Q: What does PBEsol ΔSCF on r2SCAN+rVV10 geometries give for a surface Si atom (bonded to 3 O and Cl; 2.4 Å below the surface's top heavy atom; one of 4 alike) of (101) face of alpha-cristobalite (SiO2) bearing 4.9 chlorine atoms per square nanometer (remark: its lab check passed, but had no case like this)?
A: The Si 2p3/2 core ionization energy (vacuum-level reference, calibrated using one measured peak) is 108.93 eV and the Si 2p3/2 BE shift from the substrate signal is 0.16 eV.

Task: estimate the ωB97M-V//ωB97X-D3(BJ) result for the gas-phase dissociation Si(iBu)Cl2⁺ → Si(iBu)Cl⁺ + Cl (remark: not checked against measurements).
Answer: D(0 K) 4.60 eV

Task: estimate the r2SCAN + a Boltzmann size-effect model result for cubic LiPd2Sn (Fm-3m) ((111) single crystal, transport along [10-1], fully diffuse surface scattering (p = 0)) (remark: not checked against measurements; its bulk resistivity comes from a calculation that missed its lab check; the phonons aren't converged; the lattice has imaginary phonons at 295 K in one or more functionals).
Answer: thin-film resistivity at 295 K and 5 nm thickness 17.7 μΩ·cm, thin-film resistivity at 295 K and 10 nm thickness 13.5 μΩ·cm and thin-film resistivity at 295 K and 20 nm thickness 11.2 μΩ·cm

Q: What does DFT (PBEsol) give for polar orthorhombic (Pca21) ZrO2 with Si on 6.25% of the cation sites ((001) film at -1% biaxial strain, one quasi-random Zr30Si2O64 cell, uniform polarization reversal with oxygen crossing the cation planes, through Pbcm) (remark: the same calculation in r2SCAN+rVV10 missed its lab check; real films switch at far lower fields)?
A: The intrinsic E_c from the steepest slope of the path (forward) is 17.7 MV/cm and the intrinsic E_c from the steepest slope of the path (backward) is 16.8 MV/cm.

Task: estimate the ωB97M-V//ωB97X-D3(BJ) result for the reaction As(O)H⁺(g, rearranged) → AsO(g) + H⁺(g) (remark: not checked against measurements).
Answer: D(0 K) 7.89 eV

Q: What does ωB97M-V//r2SCAN+rVV10 give for the reaction Cl(g) + H* → HCl(g) (abstraction by a radical) at a surface Si atom at a step's edge on vicinal 4H-SiC(000-1) surface with bilayer steps and H termination (A = 2.62 nm² per surface cell) (remark: r2SCAN+rVV10 missed its lab check on barriers; a barrierless path may exist; a carrier lies partly on the slab's underside; no saddle was found; the surface has already gained unpaired spins)?
A: The activation barrier relative to the adsorbed state is 0.39 eV.

Task: estimate the HSE06 on r2SCAN geometries result for a Zn atom (bonded to 4 O at 1.88 to 2.13 Å) in non-crystalline Ga-Zn oxide of metal composition Ga:Zn = 1:1 (undefected host, quenched structure no. 1) (remark: such values missed their lab check; a learned potential made the glass).
Answer: ⁶⁷Zn quadrupolar coupling constant C_Q 26.0 MHz

Task: estimate the DFT (r2SCAN) result for a Zn atom (with a share of the trapped electrons; neighbours O at 1.93, 1.94 and 2.15 Å; nearest metal In at 2.64 Å; 1.76 Å from the defect) at an O vacancy holding one H (charge -1; as H on metal; the missing O was bonded to 2 In, 1 Ga and 1 Zn; nearest metals Zn at 1.8 Å, In at 1.8 Å, Zn at 2.5 Å, In at 2.7 Å and In at 3.5 Å) in a-InGaZnO (In:Ga:Zn = 4:1:1) (remark: a learned potential made the glass; it may ionize in a larger cell; metals trap two of the electrons, and in HSE06 such forms are almost never as stable as charge +1).
Answer: change in atomic-sphere s occupancy Δn_s (same atom, with the defect minus without) 0.05

Task: estimate the PBE0-D3(BJ)//ωB97X-D3(BJ) result for gas-phase dissociative ionisation to a cation made up of loosely bound fragments ((CF3CO)2O + e⁻ → CF3CO2⁺ + CF3CO + 2e⁻) (parent molecule: trifluoroacetic anhydride).
Answer: reaction threshold energy from thermochemistry at 0 K 11.39 eV

Task: estimate the transition-state theory on r2SCAN+rVV10 result for the reaction CH3S* → CH3* + S* at a full inhibitor layer of methanethiol (bound by MeSH → CH3S* + ½ H2; 7.8 per nm²) on clean Mo(110) (A = 1.54 nm² per cell) (remark: this method missed its lab check on layers' densities and losses; the products may lie far above their lowest places).
Answer: log10 of the reverse rate constant in s⁻¹ at 250 °C 4.9

Q: What does LAK on r2SCAN geometries give for an O atom (bonded to 2 In and 1 Ga; 2.82 Å from the defect) at an O vacancy holding one H (charge -1; as H on metal; the missing O was bonded to 2 In and 1 Ga; nearest metals Ga at 1.6 Å, In at 2.3 Å, Ga at 3.3 Å, In at 3.6 Å and In at 3.7 Å) in InGaZnO4 (amorphous, low density, 4.75 g/cm³) (remark: such values missed their lab check; a learned potential made the glass; metals trap two of the electrons, and in HSE06 such forms are almost never as stable as charge +1)?
A: The C_Q(¹⁷O) is 4.70 MHz.

Task: estimate the r2SCAN+rVV10 result for monoclinic HfO2, space group P21/c, doped with magnesium (3.12% of cation sites) and containing 1.56% compensating oxygen vacancies (coherent with the (111) plane of the polar phase at -2% biaxial strain, in its own most stable orientation, one SQS supercell (Hf31MgO63)) (remark: the monoclinic phase is strongly distorted).
Answer: crystal density 9.997 g/cm³ and effective polar phonon frequency 311 cm⁻¹

Q: What does r2SCAN ΔSCF on r2SCAN+rVV10 geometries give for an F atom (bonded to C; one of 3 alike) of intact adsorbed CF3COOH on clean Cu(111) (surface coverage 1.14 nm⁻²) (remark: not checked against measurements)?
A: The F 1s initial-state shift vs. C-bound F in CF3COOH(g), adsorbate-free surface work function added is 0.32 eV.

Task: estimate the PBEsol on r2SCAN geometries result for slip on (010) with slip vector [100] in orthorhombic palladium monosilicide (Pnma) (interplanar spacing at the slip plane 1.72 Å, lattice parameters b < a < c) (remark: not checked against measurements).
Answer: unstable stacking energy, atoms relaxed only perpendicular to the fault plane 1384 mJ/m²

Q: What does optB88-vdW//rev-vdW-DF2 give for cyclo[CH2CH2CH2CH2CH2CH2] adsorbed on Rh(111) (remark: the same calculation in rev-vdW-DF2 missed its lab check)?
A: The chemisorption or physisorption energy (negative if bound) is -0.83 eV and the formation energy relative to CH4(g) and H2(g) is 3.00 eV.

Task: estimate the rev-vdW-DF2 result for Si-terminated C54-TiSi2(111) with an adlayer of OH (in-plane cell area 1.36 nm²) (remark: not checked against measurements; the surface itself rearranges).
Answer: adlayer formation energy per adsorbate at 6.6/nm², with gaseous H2O and H2 as reference states -1.12 eV